formula, symmetry, case, functional, remark, result
monoclinic ZrO2, P21/c, "La on Zr's site next to Ta on Zr's site, charge +1, spin 1/2, about C1 symmetry, nucleus: Zr with 7 O at 2.01 to 2.38 Å, 2.22 Å from the atom with the most spin", r2SCAN on HSE06 geometries, "a lower, rearranged state exists", net unpaired spin inside the atomic Voronoi polyhedron -0.001 electrons
CoSi2, Fm-3m, "dissolved Sb, rich limits set by the pure elements or spontaneous vacancies, ignoring other compounds", r2SCAN, "not checked against measurements; a lower, disordered structure isn't counted; this route is in doubt", "activation energy for interstitial diffusion at equilibrium under Co-rich conditions, referenced to the most stable site 5.08 eV; activation energy for interstitial diffusion at equilibrium under Si-rich conditions, referenced to the most stable site 4.46 eV"
interstitial molecular O2 in amorphous indium zinc oxide (In:Zn = 2:1), -, -, DD-PBE0, "a learned potential made the glass; not checked against measurements, and a related check on crystals missed", spread (standard deviation) of the effective U across sites neighbouring voids 0.42 eV
shorted metal-ferroelectric-metal structure of Pca2_1 ZrO2(001) with Ti-terminated TiN(111) as top and bottom electrodes, -, "8 cation planes thick, rock-salt TiN strained to fit the film, abrupt single-domain model, polarization counted from cubic fluorite, with 1/2 O added for each outermost cation at its top interface, polarized away from the top interface", r2SCAN+rVV10, "not checked against measurements; a band edge is near the Fermi level in r2SCAN+rVV10, so carriers may spill into the film; electrons in the film probably pin an interface's barrier; a band edge is near the Fermi level in r2SCAN+rVV10, so carriers may spill into the film in the reference capacitor; electrons in the film probably pin an interface's barrier in the reference capacitor", "shift in the top-electrode electron injection barrier, referenced to the stoichiometric interface -0.27 eV"
amorphous GaZnO_x (Ga/Zn = 1/5), -, "Zn atom (bonded to 4 O at 1.99 to 2.02 Å), defect-free, quenched sample 4", LAK on r2SCAN geometries, such values missed their lab check; a learned potential made the glass, ⁶⁷Zn NQCC (C_Q) -8.2 MHz
wurtzite-type ZnO containing Zr at 4.17% of cation sites and charge-balancing cation vacancies at 4.17% of cation sites, -, "stress-free, one quasi-random Zn44Zr2O48 cell", LDA, not checked against measurements, kt² 7.4 %
the reaction AlH3(N(CH3)3)* → AlH2(N(CH3)3)* + H* on Al/Sc-terminated Al3Sc(111) precovered with 5.2 I per nm², -, 1.16 nm² cell, rev-vdW-DF2, this method missed its lab check on clean surfaces' barriers, energy of the activated complex relative to the reactant in the gas phase -0.97 eV
N2 adsorbed on Rh(111) precovered with 1.3 hfac per nm², -, "1.57 nm² cell, hfac: hexafluoroacetylacetonate", rev-vdW-DF2, this method missed its lab check on clean surfaces, E_ads (negative if bound) -0.70 eV
β-Si3N4(0001) surface with 6.0 NH2 and 6.0 NH groups per nm², -, "C atom (in a molecule with no bond to the surface; bonded to 3 H and C; one of 6 alike) of intact adsorbed W(NtBu)2(NMe2)2, coverage 0.67 per nm²", HSE06 ΔSCF on r2SCAN+rVV10 geometries, "its lab check passed, but had no case like this", "C 1s BE (vs. E_vac of the adsorbate-free surface, one-point calibration to experiment) 289.11 eV"
α-cristobalite SiO2(101) with 4.9 single silanols per nm², -, "reaction O-SiHCl2* + O3 → O-SiCl2(OOOH)* (oxidant's insertion; following O-H* + SiHCl3 → O-SiHCl2* + HCl; the grafted Si is bonded to one O of the surface), 1.63 nm² cell", transition-state theory on HSE06-D3(BJ)//r2SCAN+rVV10, not checked against measurements; one determinant describes ozone poorly, "log rate (base 10, s⁻¹ per free site) with the gas at 1 Torr as the initial state, at 100 °C -2.2; log rate (base 10, s⁻¹ per free site) with the gas at 1 Torr as the initial state, at 200 °C -1.3; log rate (base 10, s⁻¹ per free site) with the gas at 1 Torr as the initial state, at 300 °C -0.6; log rate (base 10, s⁻¹ per free site) with the gas at 1 Torr as the initial state, at 400 °C -0.2; base-10 logarithm of the rate constant (s⁻¹) at 100 °C, with the adsorbed state as the initial state 5.8; base-10 logarithm of the rate constant (s⁻¹) at 200 °C, with the adsorbed state as the initial state 7.0"
wurtzite-type AlN containing Zr at 6.25% of cation sites and charge-balancing cation vacancies at 2.08% of cation sites, -, "(0001) film at -3% biaxial strain, one quasi-random Al44Zr3N48 cell, lowest unconstrained path found for polarization reversal in 48 formula units", r2SCAN, not checked against measurements, activation barrier for ferroelectric switching 67.2 meV per formula unit
diffusion of the interstitial F along the (131) twin boundary in C54 TiSi2, -, with a the shortest axis and c the longest, PBEsol, not checked against measurements; some host atoms leave their sites in the lowest form, "minimum migration barrier over directions, relative to the bulk value 0.80 eV; migration barrier in the easiest direction minus the bulk's, plus the segregation energy -0.25 eV"
diamond cubic Si, -, "Te at a substitutional site neighboring S at a substitutional site, charge +1, spin 1/2, about Cs symmetry, nucleus: Si with 4 Si at 2.35 to 2.37 Å, 3.75 Å from the atom with the most spin, mean of 2 alike", PBEsol on HSE06 geometries, probably depends on the cell's size; sensitive to the k-mesh; the isotropic part lacks core polarization, ²⁹Si isotropic hyperfine coupling constant -14.6 MHz; ²⁹Si anisotropic hyperfine parameter b (with A∥ = a + 2b) -0.66 MHz
monoclinic HfO2, -, "substitutional Se on the O site, threefold O site, neutral, Se relaxed off the site, 1e20 defects/cm³, averaged over directions", PBEsol (partly with r2SCAN force constants) + T-matrix and Boltzmann transport, the same calculation in r2SCAN missed its lab check; the host's anharmonic force constants fit less well than usual, lattice thermal conductivity κL at 300 K for a boundary mean free path of 20 nm 4.52 W/mK; lattice thermal conductivity κL at 300 K for a boundary mean free path of 100 nm 6.75 W/mK; lattice thermal conductivity κL at 300 K for a boundary mean free path of 1000 nm 9.32 W/mK
free-standing wurtzite (P6_3mc) ZnO(0001) slab with 7 cation layers, -, "2×2 cell, with 2 × (OH⁻ added on the positive face and H⁺ added on the negative face), doped with 1 Mg for Zn per 36 Å² cell, dopants in the outermost cation layer at the polarization's negative face", PBEsol on r2SCAN+rVV10 geometries, not checked against measurements; sensitive to the arrangement of H, doping-induced change in the vacuum level difference (positive polar surface minus negative polar surface) 0.08 eV
an extra Mn atom in fluorosilicate glass (SiOF) with 7% F, -, "charge +1, mean over cells", r2SCAN+rVV10 on r2SCAN geometries, not checked against measurements; the glass is a bond-switching model, "effective migration barrier over 10 Å, measured from the lowest site 0.77 eV"
clean GaN(10-10), -, "ordered monolayer of the thiol C10H5F17S (R-SH → RS* + H*, R = 1H,1H,2H,2H-perfluorodecyl, H* on a surface anion), 2.43 molecules per nm², 2 per cell", rev-vdW-DF2, not checked against measurements, "average reaction energy per adsorbate (uncoated surface and gas as reference, negative = favourable) -3.39 eV; areal reaction energy ΔE/A (uncoated surface and gas as reference, ΔE < 0 favorable) -8.3 eV/nm²"
single Ta adatom at a type-A step edge (square microfacet) of Pt(111), -, -, PBEsol, "the adatom is metastable, as it's lower once it enters or rearranges the surface", d(Pt)_min at the bottom of the step 2.47 angstrom; Bader charge at the foot of the step 1.51 e; Hirshfeld local magnetic moment magnitude at the bottom of the step 0.00 Bohr magnetons
HCOOH* → HCOO* + H* on EtCp-precovered Ru(10-15) (1.8 EtCp/nm²), -, 1.69 nm² cell, RPBE//rev-vdW-DF2, -, reverse activation barrier from the separately adsorbed products 1.51 eV
Mo, Im-3m, "substitutional Cu-S pair (both on Mo sites), 108-site supercell, 2.96 Å apart, on lattice sites 2.73 Å apart, sharing no host neighbours", PBEsol on rescaled r2SCAN geometries, the same calculation in r2SCAN missed its lab check on indium's pairs in Cu and Ag, binding energy (positive for attraction) 0.084 eV
zinc-blende GaP, F-43m, "substitutional Os on the Ga site, net spin 0 μB at charge +1 and 1 μB at charge 0", r2SCAN, "from an extrapolated curve; such barriers missed their lab check, and real ones can be far lower", "height of the crossing point above the initial-state minimum in the configuration coordinate diagram, electron capture at q = +1 1.18 eV"
V_Al near the interfaces of SiO2 on polar-terminated Al0.25Ga0.75N, -, "5.8 Å into the Al0.25Ga0.75N from interface 1, the metal face, (0001), of Al0.25Ga0.75N against SiO2, at a site bonded to 4 N", HSE06, one site in one model; the defect moves or rebonds away from this site; not converged with the cell's size; a broken-symmetry spin state; this method missed its lab check, effective correlation energy U_eff at charge state +1 -0.54 eV
reaction Ni(iPr-amd)2* → Ni(CH3CH(CH3)NC(CH3)NC(CH3)CH3)(iPr-amd)* + H* on Al/Ni-terminated NiAl(110) precovered with 7.3 CH3 per nm², -, "1.64 nm² cell, iPr-amd: N,N'-diisopropylacetamidinate", harmonic transition-state theory on r2SCAN+rVV10//rev-vdW-DF2, "the same calculation in rev-vdW-DF2 missed its lab check on clean surfaces' barriers; may be too fast, as any rise to the separated fragments isn't counted", "log10(k1/s⁻¹), forward step, T = 200 °C -1.3; log10(k1/s⁻¹), forward step, T = 300 °C 1.1; log10(k1/s⁻¹), forward step, T = 400 °C 2.7; decadic logarithm of the reactive sticking coefficient at 300 °C in the absence of blocking by the layer -7.8"
tetragonal (P42/nmc) HfO2 with Sc on 3.12% of the cation sites and H on 1.56% of the anion sites, -, "stress-free, one quasi-random Hf31ScO63H cell", LDA, the same calculation in r2SCAN+rVV10 missed its lab check, energy relative to the polar o-phase (Pca2_1) 65.1 meV per formula unit